DFT results

Compound	System	Functional	Remark	Result
free-standing (001)-oriented anatase TiO₂ film (I41/amd, 6 cation layers thick)	2×2 supercell, 8 H₂O adsorbed on each surface per 57 Å² cell	r²SCAN+rVV10	not checked against measurements	⟨d_bond⟩ in cation layer 1 from the surface (both faces averaged) 1.940 Å; ⟨d_bond⟩ in cation layer 2 from the surface (both faces averaged) 1.948 Å; ⟨d_bond⟩ in cation layer 3 from the surface (both faces averaged) 1.945 Å
amorphous SiO2 with 4.1 OH per nm²	reaction [C6H6N]* + MoO2Cl2 → Cl* + [C6H6N]MoO2Cl at a full inhibitor layer of aniline (bound by aniline + OH* → C6H6N* + H2O; 3.4 per nm²), less one molecule per cell,, 1.45 nm² cell, gas at 10 Pa	transition-state theory on optB88-vdW//r²SCAN+rVV10	not checked against measurements; one patch of a glass that a learned potential made; the slab has a lower form; with estimated vibrations	log10 of net reaction events per site per second at 250 °C, disregarding competing reactions -8.6; log10 of net reaction events per site per second at 400 °C, disregarding competing reactions -6.8; log10 of net reaction events per site per second at 550 °C, disregarding competing reactions -5.5
hydroxylated monoclinic ZrO2(-111), with 4.5 bridging OH per nm²	reaction O-H* + BCl3 → O-BCl2* + HCl (first ligand exchange), 1.33 nm² cell	RPBE//r²SCAN+rVV10	r2SCAN+rVV10 missed its lab check on barriers	surface reaction barrier from the adsorbed reactant, E_act 1.26 eV; saddle-point energy relative to the separated reactants 0.19 eV; activation energy of the reverse reaction starting from an intermediate 1.69 eV
pair of N-on-Se defects facing each other across a suspended 2H-WSe₂ monolayer	-	rev-vdW-DF2	such values missed their lab check	ε(0/-1) − Ev 0.95 eV; Ec − ε(0/-1) 0.65 eV; vacuum-referenced (0/-1) charge transition level -4.36 eV; ε(-1/-2) − Ev 1.38 eV; Ec − ε(-1/-2) 0.22 eV; vacuum-referenced (-1/-2) charge transition level -3.94 eV
H₂O_ads + Cl_ads → HCl_ads + OH_ads on the Si termination of hexagonal MoSi₂(10-11)	-	RPBE//rev-vdW-DF2	not checked against measurements	reaction energy with each species adsorbed separately 0.18 eV
an adatom of Pd on free-standing monolayer 1T-HfS2	-	rev-vdW-DF2	not checked against measurements	binding energy of the free neutral atom to the sheet (positive if bound) 3.41 eV
gas-phase dissociation Ti(NMe2)2(OH)⁺ → Ti(NMe2)2 + OH⁺	-	ωB97M-V//ωB97X-D3(BJ)	not checked against measurements	energy change on dissociation at 0 K 12.10 eV
gaseous LuBr3	-	PBE0-D3(BJ)	-	distance from the central Lu to the ligand Br atom 2.537 Å; intrinsic atomic orbital partial charge on the central lutetium 1.11 e; Q_Bader of the central Lu 2.05 e
Si	C–H complex (Cᵢ–Hᵢ), charge 0, spin 1/2, about C1 symmetry, nucleus: Si with 1 C at 1.89 Å and 3 Si at 2.32 to 2.43 Å, 3.15 Å from the atom with the most spin	DD-PBE0 on HSE06 geometries	-	integrated spin magnetization in the atom's Voronoi volume 0.016 electrons
ZnO (P63mc) with Al on 2.08% of the Zn sites (8.8×10²⁰ cm⁻³)	periodic array of neutral dopants, at the undoped r2SCAN lattice, no spin-orbit coupling	TASK on r²SCAN geometries	not checked against measurements	number of conduction-band electrons per donor 1
the gas-phase dissociative ionization e⁻ + iPr → C3H6 + H⁺ + 2 e⁻	parent molecule: isopropyl radical	PBE0-D3(BJ)//ωB97X-D3(BJ)	not checked against measurements	0 K thermochemical threshold energy 15.30 eV
gaseous RuI2	name: ruthenium diiodide	ωB97X-D3(BJ)	-	q_Hirshfeld(Ru) 0.41 e; net charge on each I atom from Hirshfeld population analysis -0.20 e; Hirshfeld Nα − Nβ for the Ru atom 3.38; per-atom I Hirshfeld spin population 0.31
gas-phase dissociation RuO2H2⁺ (rearranged) → RuO2H⁺ (rearranged) + H	-	ωB97M-V//ωB97X-D3(BJ)	not checked against measurements; unsure, as CCSD(T) disagrees	energy change on dissociation at 0 K 1.44 eV
gas-phase DEA reaction (SiH₃)₂O + e⁻ → SiH₂(OSiH₃)⁻ + H	-	PBE0-D3(BJ)//ωB97X-D3(BJ)	not checked against measurements	0 K thermochemical threshold energy 2.34 eV
Ti(PO₄)(OH)₃(H₂O)²⁻ (aq)	distorted octahedral, singlet, ligand bound by 2 phosphoryl O; ligand, in any protonation state: phosphate	ωB97M-V/SMD//B3LYP-D4 with no outer waters	-	IAO-derived charge on the titanium atom 1.46 e; intrinsic atomic orbital (IAO) charge of the PO₄ ligand -2.19 e; q_IAO(H2O ligand) 0.04 e; average IAO charge per hydroxide ligand -0.44 e; most positive IAO partial charge among the hydrogen atoms 0.413 e
boron-doped wurtzite AlN (8.33% of cation sites)	(0001) film, in-plane biaxial strain +1%, a single quasi-random Al₄₄B₄N₄₈ configuration	DFT (LDA)	the same calculation in HSE06 missed its lab check	calculated bandgap energy (counting any defect levels) 4.26 eV
the gas-phase dissociative electron attachment e⁻ + Ni(dmap)2 → Ni(dmap)⁻ + dmap	dmap: 1-dimethylamino-2-propoxo	PBE0-D3(BJ)//ωB97X-D3(BJ)	not checked against measurements; the double hybrid and the other functionals disagree; a ground state's spin is unsure	0 K thermochemical threshold energy 3.86 eV
hydrogen interstitial (H_i) in a-In-Ga-Zn-O with In:Ga:Zn = 1:3:6	S5 (154-atom structural model)	r²SCAN + transition-state theory	a learned potential made the glass; not checked against measurements	H/D diffusivity ratio, DH/DD, at 100 °C 5.1; H/D diffusivity ratio, DH/DD, at 200 °C 2.8; H/D diffusivity ratio, DH/DD, at 300 °C 2.1; H/D diffusivity ratio, DH/DD, at 400 °C 1.8
low-density amorphous InGaZnO₄ (5.53 g/cm³)	O atom (bonded to 3 In and 1 Zn at 1.99 to 2.30 Å), pristine, quenched model 8	r²SCAN with semicore states	such values missed their lab check; a learned potential made the glass	electric quadrupole coupling constant C_Q of the O-17 nucleus -1.02 MHz
pristine (001) facet of monoclinic-phase HfO₂	ordered monolayer of the carboxylic acid C7H6O2 (R-COOH → RCOO* + H*, R = phenyl, H* on a surface anion), molecular coverage 3.79 nm⁻², 2 per periodic cell	optB88-vdW on rev-vdW-DF2 geometries	this kind of calculation missed its lab check; such changes were mostly too negative; includes a rearrangement of the surface	ΔWF upon coating (vacuum-level offset, band bending not included) -2.30 eV
interstitial La atom in organosilicate glass (SiCOH) with one methyl per three Si atoms	net charge +2, Fermi energy at midgap, cell average over ground-state sites	DFT-r2SCAN	not checked against measurements; the glass is a bond-switching model	heat of solution relative to bulk La 0.04 eV; dissolution energy with respect to a free La atom -3.89 eV
reaction Ta(CH3NCH2)(N(CH3)2)4* → Ta(N(CH3)2)4* + CH3NCH2* on Si-terminated TaSi2(10-12)	-	r²SCAN+rVV10//rev-vdW-DF2	the same calculation in rev-vdW-DF2 missed its lab check; an earlier saddle may be higher	activation energy (Ea) relative to the adsorbed reactant state 1.06 eV
the aqueous cleavage of the Si-H bond of SiH(GeH3)2-H (a cluster model of SiGe) by HF2⁻	3 further explicit waters, etchant at 1 mol/L, associative path	B3LYP-D4/C-PCM	this method missed its lab check	G(top) − G(bottom) at 25 °C for the two points that set the ωB97M-V barrier 97.0 kJ mol⁻¹
wurtzite AlN	(0001) film at -3% biaxial strain, uniform polarization reversal through the layered hexagonal structure	DFT-PBEsol	-	switched charge density along c divided by two (Ps) 149.0 μC/cm2
yttrium-doped wurtzite GaN (33.3% of cation sites)	(0001) film, +3% biaxial strain, one Ga₃₂Y₁₆N₄₈ SQS, lowest-barrier unconstrained switching path found, 48 f.u.	r²SCAN+rVV10	-	VTS per cation 27.47 Å³; c/a (TS) 1.480; calculated bandgap energy (at the transition state) 1.69 eV
CH₃/CoSi₂(111) (Si-terminated)	-	optB88-vdW//rev-vdW-DF2	the same calculation in rev-vdW-DF2 missed its lab check on binding energies	ΔG of adsorption at 200 °C and a pressure of 10 Pa, harmonic adsorbate model -1.07 eV; ΔG of adsorption at 300 °C and a pressure of 10 Pa, harmonic adsorbate model -0.83 eV; ΔG of adsorption at 400 °C and a pressure of 10 Pa, harmonic adsorbate model -0.59 eV
N-for-O substitution in amorphous In-Ga oxide with 2 In to every 1 Ga	in place of an O atom that was bonded to Ga at 1.86 and 1.94 Å and In at 2.26 Å, Fermi level at the bottom of the conduction band, with 1/2 N₂ and 1/2 O₂ as references	DFT-r2SCAN	a learned potential made the glass; not checked against measurements, and a related check on crystals missed; a single hole may be bound too weakly; one site in one model	E_form, charge state 0 4.67 eV
gaseous Hf(CH3)2Cp2	10 Pa in a N₂ background of 100 Pa	unimolecular rate theory on PBE0-D3(BJ)	the same calculation in ωB97M-V missed its lab check on main-group rates; faster routes may be missing	log10(k_tot/s⁻¹) for one-step unimolecular decomposition at 100 °C -11.6; log10(k_tot/s⁻¹) for one-step unimolecular decomposition at 200 °C -6.5; log10(k_tot/s⁻¹) for one-step unimolecular decomposition at 300 °C -3.2; log10(k_tot/s⁻¹) for one-step unimolecular decomposition at 400 °C -0.9; temperature at which the overall one-step unimolecular dissociation rate reaches 0.01 s⁻¹ 350 °C
aqueous-phase oxidation of Ge(SiH₃)(OH)₂-SiH₃ (a cluster representing SiGe) at the Ge-Si bond by the HO₂⁻ ion	stepwise oxidation, etchant concentration 1 mol/L, no extra explicit H2O	PBE0-D3(BJ)/SMD//B3LYP-D4	this method missed its lab check; with so few waters the separated reactants lie too high, so the etchant seems too reactive	reactant-complex free energy at 25 °C, referenced to the free reactants -10.6 kJ mol⁻¹; Gibbs energy of activation Δ‡G for TS1 measured from the isolated reactants (formation of the Si-O bond, 25 °C) 0.9 kJ mol⁻¹; G(INT1) − G(separated reactants) at 25 °C with the bond intact -38.2 kJ mol⁻¹; Gibbs free energy of the second intermediate (bond cleaved, nothing in its place) relative to the separated reactants at 25 °C -34.2 kJ mol⁻¹; Gibbs energy of the third transition state relative to the separated reactants (Ge-O forms and O-O breaks, 25 °C) -4.4 kJ/mol; free energy of the product complex with respect to the isolated reactants at 25 °C -460.4 kJ mol⁻¹
fourth intermediate in the aqueous oxidation of the In-P bond of In(OH)2(H2O)-PH2 (a cluster model of InP) by H2O2	3 further explicit waters, etchant at 1 mol/L, multistep oxidation; at this point: with the bond whole and a new group other than water on the metal after the oxidant has split	B3LYP-D4/C-PCM	-	indium–phosphorus separation along the bond to the leaving group 2.550 Å
the reaction W(CH3)5* → W(CH3)4* + CH3* on Si-terminated tetragonal WSi2(112)	-	harmonic transition-state theory on r²SCAN+rVV10//rev-vdW-DF2	the same calculation in rev-vdW-DF2 missed its lab check on barriers; further bonds break past the saddle	base-10 logarithm of the forward reaction rate constant in s⁻¹ at 200 °C 13.0; base-10 logarithm of the forward reaction rate constant in s⁻¹ at 300 °C 13.1; base-10 logarithm of the forward reaction rate constant in s⁻¹ at 400 °C 13.1; log₁₀(k_−1/s⁻¹), reverse step, per site with θ = 1 for each reacting adsorbate, T = 300 °C -8.5
gaseous ZnBr	name: zinc monobromide	PBE0-D3(BJ)//ωB97X-D3(BJ)	not checked against measurements	vertical IE 8.82 eV; ionization energy (adiabatic) 8.73 eV; EA_v 1.87 eV; electron affinity (adiabatic) 2.14 eV; anion VDE 2.53 eV